First-principles data

At the WC level, the (101) surface plane of Ba<sub>4</sub>AsP [P4/mmm] (17.6 Å thick film) shows a theoretical band gap E<sub>g</sub> of 0.00 eV.
At the r2SCAN+D3(BJ) level, IrSrSi [P2<sub>1</sub>3] shows a cell volume per atom of 22.3 Å³ per atom.
According to HSE06+D3(BJ), H<sub>3</sub>OBr [R3m] has a theoretical largest E<sub>g</sub> near the Fermi energy of 5.682 eV and a theoretical energy gap between occupied and unoccupied states of 5.682 eV.
At the HSE12s level, a sheet of MgB2F8 [C2/m] (1 layer) shows a theoretical band gap E<sub>g</sub> of 11.31 eV.